First-principles data

TASK gives Ge2SSe (P21/m) an electron effective mass of 0.27 m0. DFT (PBE) gives Cd₂SSe (P3m1, No. 156) a mean atomic volume of 28 Å^3/atom.